DFT results

r2SCAN+rVV10 run on Ba2PbBrF5 (P4mm, tetragonal) finished: ΔE_f = -3.4 eV/atom
r2SCAN+rVV10 run on Zn3Ge2Te5 (R3m, rhombohedral) finished: ΔE_f = -0.3 eV/atom
HSE run on Th3P4-type Th3Sb4 finished: ΔE_f = -1.1 eV/atom
r²SCAN run on TaOs4 (I4/m) finished: ΔE_f = 0.0 eV/atom
r2SCAN+rVV10 run on CsGeTaS5 (P-1) finished: ΔE_f = -1.0 eV/atom
r2SCAN+rVV10 run on BaAuSi (P63/mmc, hexagonal) finished: ΔE_f = -0.7 eV/atom
r²SCAN run on RbEuS2 (R-3m) finished: ΔE_f = -1.8 eV/atom
optB86b-vdW run on TlIn3Br4 (Pmm2, orthorhombic) finished: ΔE_f = -0.7 eV/atom
r²SCAN run on NiSiP4 (P2/m, monoclinic) finished: ΔE_f = -0.2 eV/atom
r2SCAN+rVV10 run on LiBaAgS2 (P3m1, trigonal) finished: ΔE_f = -1.4 eV/atom
r²SCAN run on Rb2Na3(CN2)2(N3) (Fmmm, orthorhombic) finished: ΔE_f = -0.4 eV/atom
r²SCAN run on LaPd2Si2 (I4/mmm, tetragonal) finished: ΔE_f = -0.9 eV/atom
r²SCAN run on SrNiCuSi (R3m, rhombohedral) finished: ΔE_f = -0.4 eV/atom
GGA-PBEsol run on Sr3Ge2N2 (P21/m, monoclinic) finished: ΔE_f = -0.7 eV/atom
r²SCAN run on caesium sulphide (Fm-3m, cubic) finished: ΔE_f = -1.2 eV/atom [measured: Cs2S (Pnma): formation enthalpy = -360 kJ/mol, or -1.24 eV/atom (298 K)]
r2SCAN+rVV10 run on ScBC (P63/mmc, hexagonal) finished: ΔE_f = -0.7 eV/atom